When Bi₂Ca₃Te₆ in R3̄m is calculated with HSE06 with spin-orbit coupling, the Rashba contribution to the spin texture at the conduction band edge (HSE06) is 0.00 %, the ΔE_valley (VBM, HSE06) is 0.000 meV and the difference between the minimum direct gap and the fundamental gap (HSE06+SOC) is 0.00 eV.